Computed values

- intermediate in the gas-phase ligand-exchange reaction Mo(CH3)3F3 + Al(CH3)3 → Mo(CH3)4F2 + Al(CH3)2F, singlet, with both the old and the new bonds: PW6B95-D3(BJ)//ωB97X-D3(BJ) (remark: not checked against measurements) enthalpy at 298 K relative to the separated reactants -87.2 kJ/mol
- reactant adduct of the vapor-phase abstraction step Si(OCH3)4 + Cl → Si(OCH2)(OCH3)3 + HCl, doublet: PBE0-D3(BJ)//ωB97X-D3(BJ) (remark: not checked against measurements) enthalpy at 298 K relative to the separated reactants -31.8 kJ/mol
- product complex of the gas-phase ligand exchange Rh(acac)(cod) + Al(CH3)2Cl → Rh(cod)Cl + Al(acac)(CH3)2, singlet; acac: acetylacetonate, cod: 1,5-cyclooctadiene: r2SCAN-D4//ωB97X-D3(BJ) (remark: not checked against measurements) enthalpy at 298 K relative to the separated reactants -147.8 kJ/mol
- the reactant complex of the gas-phase reaction Ru(cyclo[CHCHCHCHN])(EtCp) + Si(NH2)4 → Ru(cyclo[CHCHCHCHN])(NH2) + Si(NH2)3(cyclo[C(CH2CH3)CHCHCHCH]), singlet; second reactant: a molecular model of an amino group; surface modeled: silicon nitride: PBE0-D3(BJ)//ωB97X-D3(BJ) (remark: not checked against measurements) enthalpy at 298 K relative to the separated reactants -28.1 kJ/mol
- intermediate in the formation of Mo(NH2)4Cl and HCl from Mo(NH2)3Cl2 and NH3 by vapor-phase protonolysis, doublet, whose only reacting bonds are the old H-N and the new Mo-N, off the path: r2SCAN-D4//ωB97X-D3(BJ) (remark: not checked against measurements) enthalpy at 298 K relative to the separated reactants 7.7 kJ/mol
- the product complex of the gas-phase ligand exchange SiCl3CH2CH3 + Zn(C2H5)2 → SiCl2(CH2CH3)2 + Zn(C2H5)Cl, singlet: r2SCAN-D4//ωB97X-D3(BJ) (remark: not checked against measurements) enthalpy at 298 K relative to the separated reactants -111.2 kJ/mol
- product complex of the gas-phase protolysis WH2Cp2 + HBr → WH2CpBr + CpH, singlet: PW6B95-D3(BJ)//ωB97X-D3(BJ) (remark: not checked against measurements) enthalpy at 298 K relative to the separated reactants -17.2 kJ/mol
- post-reaction complex of the ligand exchange AlF3 + SnCl4 → AlClF2 + SnCl3F in the gas phase, singlet: PW6B95-D3(BJ)//ωB97X-D3(BJ) (remark: not checked against measurements) enthalpy at 298 K relative to the separated reactants -69.1 kJ/mol